the Ba₂Ni₂Zn(0001) surface [#166] was studied in r2SCAN+rVV10, where its surface energy equals 0.30 J/m2.
the TiV₂O₄(210) surface [#227] was studied in r2SCAN+rVV10, where its surface energy equals 1.95 J/m2.